- breaking of the silicon-silicon bond in SiF$_3$-SiH$_2$SiH$_3$ (a molecular model of silicon) by the OH⁻ ion in water, with 3 extra explicit water molecules and 1 M etchant, via an associative route: ωB97M-V/SMD//B3LYP-D4 (remark: this method missed its lab check; the change with temperature is unreliable) largest free energy barrier at 80 °C measured from the reactants or any preceding minimum 61.9 kJ mol⁻¹, log₁₀(k$_{TST}$/s⁻¹) per bond (80 °C, [etchant] = 1 M) 3.7
- cleavage of the Si–O bond by aqueous HF$_2$⁻ in the Si(OSiH$_3$)F$_2$-OSiH$_3$ cluster model of SiO$_2$, with 6 extra explicit water molecules and 1 M etchant, via an associative route: ωB97M-V/SMD//B3LYP-D4 (remark: this method missed its lab check; the change with temperature is unreliable) largest free energy barrier at 80 °C measured from the reactants or any preceding minimum 42.0 kJ mol⁻¹, log₁₀(k$_{TST}$/s⁻¹) per bond (80 °C, [etchant] = 1 M) 6.7
- aqueous cleavage of the Si-C bond of SiH-CH2 at a corner of the cage Si4(CH2)6, whose other corners bear H (a cluster model of SiC) by acid hydrolysis with H3O⁺, explicit solvation by 3 extra waters, 1 molar etchant, dissociative channel: ωB97M-V/SMD//B3LYP-D4 (remark: this method missed its lab check; the change with temperature is unreliable; probably too high, as the hydronium must stay beside the bond) largest free energy barrier at 80 °C measured from the reactants or any preceding minimum 178.0 kJ mol⁻¹, log₁₀(k$_{TST}$/s⁻¹) per bond (80 °C, [etchant] = 1 M) -13.5, largest free energy barrier at 160 °C measured from the reactants or any preceding minimum 193.0 kJ mol⁻¹, log₁₀(k$_{TST}$/s⁻¹) per bond (160 °C, [etchant] = 1 M) -10.3
- aq. HO$_2$⁻ oxidation of Si(OH)F$_2$-GeH$_3$ (Si-Ge bond, cluster model for SiGe), microsolvated by 3 additional H2O, c(etchant) = 1 mol/L, oxidation in multiple steps: ωB97M-V/SMD//B3LYP-D4 (remark: this method missed its lab check; the change with temperature is unreliable; another of the molecules may react from a side branch more easily; rough, as its top isn't a saddle; ωB97M-V's barriers for Ge and SiGe are far above those from measured etch rates) largest free energy barrier at 80 °C measured from the reactants or any preceding minimum 48.3 kJ mol⁻¹, log₁₀(k$_{TST}$/s⁻¹) per bond (80 °C, [etchant] = 1 M) 5.7
- the aqueous cleavage of the Si-N bond of SiF3-N(SiH3)2 (a cluster model of silicon nitride) by acid hydrolysis with H3O⁺, 4 further explicit waters, etchant at 1 mol/L, associative path: ωB97M-V/SMD//B3LYP-D4 (remark: this method missed its lab check; the change with temperature is unreliable; probably too high, as the hydronium must stay beside the bond; ωB97M-V's Si-N barriers are far below those from measured etch rates) largest free energy barrier at 80 °C measured from the reactants or any preceding minimum 65.2 kJ mol⁻¹, log₁₀(k$_{TST}$/s⁻¹) per bond (80 °C, [etchant] = 1 M) 3.2, largest free energy barrier at 160 °C measured from the reactants or any preceding minimum 81.6 kJ mol⁻¹, log₁₀(k$_{TST}$/s⁻¹) per bond (160 °C, [etchant] = 1 M) 3.1
- the aqueous cleavage of the Si-O bond of Si(CH3)2-O in the ring Si(CH3)2O(SiH2O)3 (a cluster model of a low-k organosilicate) by F⁻, 3 further explicit waters, etchant at 1 mol/L, associative path: ωB97M-V/SMD//B3LYP-D4 (remark: this method missed its lab check; the change with temperature is unreliable) largest free energy barrier at 80 °C measured from the reactants or any preceding minimum 90.2 kJ mol⁻¹, log₁₀(k$_{TST}$/s⁻¹) per bond (80 °C, [etchant] = 1 M) -0.5
- the aqueous cleavage of the Si-O bond of Si(OH)3-OB(OH)3⁻ (a cluster model of borosilicate glass) by H2PO4⁻, 3 further explicit waters, etchant at 1 mol/L, associative path: ωB97M-V/SMD//B3LYP-D4 (remark: this method missed its lab check; the change with temperature is unreliable; continuum solvation is poor at so high a charge) largest free energy barrier at 80 °C measured from the reactants or any preceding minimum 59.1 kJ mol⁻¹, log₁₀(k$_{TST}$/s⁻¹) per bond (80 °C, [etchant] = 1 M) 4.1, largest free energy barrier at 160 °C measured from the reactants or any preceding minimum 77.2 kJ mol⁻¹, log₁₀(k$_{TST}$/s⁻¹) per bond (160 °C, [etchant] = 1 M) 3.6
- aqueous reaction WO$_2$(OH)-NHWO$_2$OH + F⁻ (W–N cleavage, cluster model of an oxidized W nitride surface), 3 extra explicit H2O, [etchant] = 1 M, incoming ligand coordinates to the metal first: ωB97M-V/SMD//B3LYP-D4 (remark: this method missed its lab check; the change with temperature is unreliable; the metal has fewer neighbors than in many solids, so may react far more easily than its film; the metal may hold too few waters; ωB97M-V's barriers on metals are below measured ones; forms with a further bridge, which can be much lower, were left out) largest free energy barrier at 80 °C measured from the reactants or any preceding minimum 34.9 kJ mol⁻¹, log₁₀(k$_{TST}$/s⁻¹) per bond (80 °C, [etchant] = 1 M) 7.7
- wet-etch step in which OH⁻(aq) cleaves the Si-Si bond of SiH$_3$-SiH$_3$ (cluster model of Si), 1 explicit waters beyond the reactants, c(etchant) = 1 mol/L, associative: ωB97M-V/SMD//B3LYP-D4 (remark: this method missed its lab check; the change with temperature is unreliable; with so few waters the barrier may be far off) largest free energy barrier at 80 °C measured from the reactants or any preceding minimum 42.7 kJ mol⁻¹, log₁₀(k$_{TST}$/s⁻¹) per bond (80 °C, [etchant] = 1 M) 6.5
- cleavage of the Si–O bond by aqueous HF$_2$⁻ in the Si(OH)$_2$F-OSiH$_3$ cluster model of SiO$_2$, 1 explicit waters beyond the reactants, c(etchant) = 1 mol/L, associative: ωB97M-V/SMD//B3LYP-D4 (remark: this method missed its lab check; the change with temperature is unreliable; with so few waters the barrier may be far off) largest free energy barrier at 80 °C measured from the reactants or any preceding minimum 41.6 kJ mol⁻¹, log₁₀(k$_{TST}$/s⁻¹) per bond (80 °C, [etchant] = 1 M) 6.7
- cleavage of the Sn–O bond by aqueous HF$_2$⁻ in the SnF$_3$-OSn(OH)$_3$ cluster model of SnO$_2$, 3 extra explicit H2O, [etchant] = 1 M, incoming ligand coordinates to the metal first: ωB97M-V/SMD//B3LYP-D4 (remark: this method missed its lab check; the change with temperature is unreliable; the metal has fewer neighbors than in many solids, so may react far more easily than its film; the metal may hold too few waters; ωB97M-V's barriers on metals are below measured ones; forms with a further bridge, which can be much lower, were left out) largest free energy barrier at 80 °C measured from the reactants or any preceding minimum 82.0 kJ mol⁻¹, log₁₀(k$_{TST}$/s⁻¹) per bond (80 °C, [etchant] = 1 M) 0.7
- splitting of the germanium–oxygen bond of Ge(OH)$_3$-OSiH$_3$, a cluster mimicking the oxide formed from SiGe, by a water molecule in aqueous solution, no extra explicit H2O, [etchant] = 1 M, direct route, no adduct: ωB97M-V/SMD//B3LYP-D4 (remark: this method missed its lab check; the change with temperature is unreliable) largest free energy barrier at 80 °C measured from the reactants or any preceding minimum 112.9 kJ mol⁻¹, log10 of the Eyring rate constant per bond (s⁻¹) in pure water at 80 °C -3.8, largest free energy barrier at 160 °C measured from the reactants or any preceding minimum 121.9 kJ mol⁻¹, log10 of the Eyring rate constant per bond (s⁻¹) in pure water at 160 °C -1.7
- oxidation of the Ge–Si bond in GeH$_2$(OH)-SiH$_3$ (a cluster model of SiGe) by aqueous H$_2$O$_2$ in the presence of HF, nonconcerted oxidation, 3 additional explicit H₂O, 1 M preformed etchant complex: ωB97M-V/SMD//B3LYP-D4 (remark: this method missed its lab check; the change with temperature is unreliable; ωB97M-V's barriers for Ge and SiGe are far above those from measured etch rates) largest free energy barrier at 80 °C measured from the reactants or any preceding minimum 87.3 kJ mol⁻¹, log10 of the pseudo-first-order Eyring rate constant per bond in s⁻¹ at 80 °C and 1 mol/L preassociated etchant 0.0
- cleavage of the Ge–O bond by aqueous HF$_2$⁻ in the GeH(SiH$_3$)$_2$-OH cluster model of SiGe, with 3 extra explicit water molecules and 1 M etchant, via an associative route: ωB97M-V/SMD//B3LYP-D4 (remark: this method missed its lab check; the change with temperature is unreliable) largest free energy barrier at 80 °C measured from the reactants or any preceding minimum 53.7 kJ mol⁻¹, log₁₀(k$_{TST}$/s⁻¹) per bond (80 °C, [etchant] = 1 M) 4.9
- the aqueous cleavage of the Si-C bond of Si(OH)3-C6H5 (a cluster model of a low-k film, as made or after a plasma) by water, 3 further explicit waters, in pure water, direct path with no adduct: ωB97M-V/SMD//B3LYP-D4 (remark: this method missed its lab check; the change with temperature is unreliable) largest free energy barrier at 80 °C measured from the reactants or any preceding minimum 176.1 kJ mol⁻¹, log10 of the Eyring rate constant per bond (s⁻¹) in pure water at 80 °C -13.2, largest free energy barrier at 160 °C measured from the reactants or any preceding minimum 191.3 kJ mol⁻¹, log10 of the Eyring rate constant per bond (s⁻¹) in pure water at 160 °C -10.1
- Si-Si bond oxidation of SiF$_3$-Si(SiH$_3$)(GeH$_3$)$_2$ (SiGe cluster model) by peracetic acid in aqueous solution, microsolvated by 3 additional H2O, c(etchant) = 1 mol/L, oxidation in multiple steps: ωB97M-V/SMD//B3LYP-D4 (remark: this method missed its lab check; the change with temperature is unreliable) largest free energy barrier at 80 °C measured from the reactants or any preceding minimum 52.2 kJ mol⁻¹, log₁₀(k$_{TST}$/s⁻¹) per bond (80 °C, [etchant] = 1 M) 5.1